Computed values

SrNi3Ge2(0001) slab (P63/mmc, No. 194), terminated by Sr over Ge and, on the other side, terminated by Ge over Ni by r2SCAN => surface energy averaged over both terminations 1.25 J/m², mean surface stress (f_xx + f_yy)/2 (tension positive) 0.7 N/m
Sr2MgPt4Sn3(001) slab (P-4m2, No. 115), terminated by Sn over 2 Pt and, on the other side, terminated by Sr over Pt by r2SCAN => surface energy averaged over both terminations 0.98 J/m², mean surface stress (f_xx + f_yy)/2 (tension positive) 0.9 N/m
Ag3SbF12(001) slab (P-1, No. 2), terminated by F over 2 F and, on the other side, terminated by F over F and F by r2SCAN => surface energy averaged over both terminations 0.29 J/m², mean surface stress (f_xx + f_yy)/2 (tension positive) 0.4 N/m
h-HfRuP(10-10) slab, terminated by half a plane of Ru over P and, on the other side, terminated by half a plane of Ru over HfRuP by r2SCAN => surface energy averaged over both terminations 2.19 J/m², mean surface stress (f_xx + f_yy)/2 (tension positive) 3.9 N/m
Y2MoCrSi2C(20-1) slab (Cm, No. 8), terminated by half a plane of Y over Cr and, on the other side, terminated by half a plane of Y over C by r2SCAN => surface energy averaged over both terminations 2.14 J/m², mean surface stress (f_xx + f_yy)/2 (tension positive) 0.2 N/m
Pt2NiGe(010) slab (Fmmm, No. 69), terminated by Ni over 2 Pt and, on the other side, terminated by Pt2Ge2 over Ni by r2SCAN => surface energy averaged over both terminations 1.96 J/m², mean surface stress (f_xx + f_yy)/2 (tension positive) 2.7 N/m
Zr3Sb(101) slab (I-4, No. 82), terminated by Zr over Zr and Sb and, on the other side, terminated by Zr over Sb by r2SCAN => surface energy averaged over both terminations 1.62 J/m², mean surface stress (f_xx + f_yy)/2 (tension positive) 1.0 N/m
Zr3Cu4Si2(11-21) slab (P-62m, No. 189), terminated by 2 Si over 2 Zr and, on the other side, terminated by 2 Cu over Zr by r2SCAN => surface energy averaged over both terminations 1.95 J/m², mean surface stress (f_xx + f_yy)/2 (tension positive) 1.6 N/m
V3O5F (Pmn21), (001) surface, ending in O over V and, on the other side, ending in F over V by r2SCAN => surface energy averaged over both terminations 0.86 J/m², mean surface stress (f_xx + f_yy)/2 (tension positive) 0.0 N/m
Mg3Au(10-11) slab (P-3c1, No. 165), terminated by Mg over MgAu and Au and, on the other side, terminated by Mg over Au by r2SCAN => surface energy averaged over both terminations 1.03 J/m², mean surface stress (f_xx + f_yy)/2 (tension positive) 0.4 N/m
Nb5Ga3(110) slab (I4/mcm, No. 140), terminated by 2 Nb over Ga and, on the other side, terminated by Nb2Ga2 over 2 Nb by r2SCAN => surface energy averaged over both terminations 2.37 J/m², mean surface stress (f_xx + f_yy)/2 (tension positive) 3.0 N/m
IrO3 (R-3c), (10-11) surface, ending in O over O and Ir and, on the other side, ending in O over Ir by r2SCAN => surface energy averaged over both terminations 1.20 J/m², mean surface stress (f_xx + f_yy)/2 (tension positive) -0.7 N/m
covellite CuS(10-11) slab, terminated by S (out of CuS) over CuS and Cu and, on the other side, terminated by Cu (out of CuS) over Cu, CuS2, CuS2, Cu, CuS and CuS by r2SCAN => surface energy averaged over both terminations 0.54 J/m², mean surface stress (f_xx + f_yy)/2 (tension positive) 0.5 N/m
Sr4YIn5(001) slab (P4/mmm, No. 123), terminated by Sr over In, Sr, In, Sr and In and, on the other side, terminated by In over Y by r2SCAN => surface energy averaged over both terminations 0.78 J/m², mean surface stress (f_xx + f_yy)/2 (tension positive) 0.5 N/m
Ba4CaMg(100) slab (P4/mmm, No. 123), terminated by 2 Ba (out of Ba2Ca) over Ba2Mg and, on the other side, terminated by Ca (out of Ba2Ca) over Ba2Mg by r2SCAN => surface energy averaged over both terminations 0.43 J/m², mean surface stress (f_xx + f_yy)/2 (tension positive) 0.3 N/m
La5Ni6In11(110) slab (Cmmm, No. 65), terminated by In over La and Ni and, on the other side, terminated by La over Ni by r2SCAN => surface energy averaged over both terminations 1.12 J/m², mean surface stress (f_xx + f_yy)/2 (tension positive) 1.4 N/m